Calculated properties

formula & functional & remark & result \\
\hline
non-crystalline (Al2O3)0.504(HfO2)0.496 & r²SCAN with HSE06's shift & a learned potential made the glass & calculated E_Tauc 5.89 eV; refractive index n at λ = 633 nm 1.842 \\
non-crystalline (Al2O3)0.488(SiO2)0.4(B2O3)0.112 & r²SCAN with HSE06's shift & a learned potential made the glass & calculated E_Tauc 6.17 eV; refractive index n at λ = 633 nm 1.600 \\
non-crystalline (HfO2)0.612(Ta2O5)0.176(SiO2)0.212 & r²SCAN with HSE06's shift & a learned potential made the glass & calculated E_Tauc 5.00 eV; refractive index n at λ = 633 nm 1.994 \\
amorphous Ge64Zr21Ti9Bi6 oxide & r²SCAN with HSE06's shift & a learned potential made the glass & calculated E_Tauc 4.78 eV; refractive index n at λ = 633 nm 1.861 \\
non-crystalline Hf0.63Zr0.16Sc0.14Y0.07O1.548N0.231 & r²SCAN with HSE06's shift & a learned potential made the glass & calculated E_Tauc 4.00 eV; refractive index n at λ = 633 nm 2.182 \\
amorphous B49Al26Si25 oxide & r²SCAN with HSE06's shift & a learned potential made the glass & calculated E_Tauc 7.19 eV; refractive index n at λ = 633 nm 1.513 \\
non-crystalline Si0.78Ca0.22O0.516N0.842 & r²SCAN with HSE06's shift & a learned potential made the glass & calculated E_Tauc 4.87 eV; refractive index n at λ = 633 nm 1.891 \\
non-crystalline As25Se75 (at.%) & r²SCAN with HSE06's shift & a learned potential made the glass; this method failed a lab check: Tauc gap, between like materials & calculated E_Tauc 1.57 eV \\
non-crystalline (HfO2)0.52(TiO2)0.27(SrO)0.21 & r²SCAN with HSE06's shift & a learned potential made the glass & calculated E_Tauc 4.43 eV; refractive index n at λ = 633 nm 2.073 \\
non-crystalline Zr0.76Mg0.24O0.917N0.562 & r²SCAN with HSE06's shift & a learned potential made the glass & calculated E_Tauc 3.18 eV; refractive index n at λ = 633 nm 2.410 \\
non-crystalline Si0.53Mg0.47O0.718N0.541 & r²SCAN with HSE06's shift & a learned potential made the glass & calculated E_Tauc 4.80 eV; refractive index n at λ = 633 nm 1.779 \\
non-crystalline Ge18Si24As23Se35 (at.%) & r²SCAN with HSE06's shift & a learned potential made the glass; this method failed a lab check: Tauc gap, between like materials & calculated E_Tauc 1.13 eV \\
non-crystalline Ga12As33Se55 (at.%) & r²SCAN with HSE06's shift & a learned potential made the glass; this method failed a lab check: Tauc gap, between like materials & calculated E_Tauc 1.51 eV \\
non-crystalline (HfO2)0.727(Ta2O5)0.212(SiO2)0.061 & r²SCAN with HSE06's shift & a learned potential made the glass & calculated E_Tauc 4.75 eV; refractive index n at λ = 633 nm 2.095 \\
non-crystalline (SnO2)0.517(SiO2)0.333(Ga2O3)0.149 & r²SCAN with HSE06's shift & a learned potential made the glass & calculated E_Tauc 3.26 eV; refractive index n at λ = 633 nm 1.819 \\
non-crystalline Ge17Te35Se48 (at.%) & r²SCAN with HSE06's shift & a learned potential made the glass; this method failed a lab check: Tauc gap, between like materials & calculated E_Tauc 0.982 eV \\
non-crystalline Si0.7Al0.3O1.368N0.321 & r²SCAN with HSE06's shift & a learned potential made the glass & calculated E_Tauc 5.91 eV; refractive index n at λ = 633 nm 1.642 \\
non-crystalline (Al2O3)0.37(SiO2)0.63 & r²SCAN with HSE06's shift & a learned potential made the glass & calculated E_Tauc 6.29 eV; refractive index n at λ = 633 nm 1.581 \\
non-crystalline Ge45Si8Se28S19 (at.%) & r²SCAN with HSE06's shift & a learned potential made the glass; this method failed a lab check: Tauc gap, between like materials & calculated E_Tauc 0.722 eV \\
non-crystalline Al0.8Si0.2O1.204N0.264 & r²SCAN with HSE06's shift & a learned potential made the glass & calculated E_Tauc 5.20 eV; refractive index n at λ = 633 nm 1.736 \\
non-crystalline Hf0.56Al0.3Si0.14O1.147N0.469 & r²SCAN with HSE06's shift & a learned potential made the glass & calculated E_Tauc 4.30 eV; refractive index n at λ = 633 nm 2.090 \\
non-crystalline (Al2O3)0.287(Nb2O5)0.264(HfO2)0.45 & r²SCAN with HSE06's shift & a learned potential made the glass & calculated E_Tauc 4.50 eV; refractive index n at λ = 633 nm 1.971 \\
amorphous La54Zr32Si14 oxynitride with 43% N & r²SCAN with HSE06's shift & a learned potential made the glass & calculated E_Tauc 3.20 eV; refractive index n at λ = 633 nm 2.331 \\
amorphous Hf64La18Ba11Al7 oxide & r²SCAN with HSE06's shift & a learned potential made the glass & calculated E_Tauc 5.60 eV; refractive index n at λ = 633 nm 1.991 \\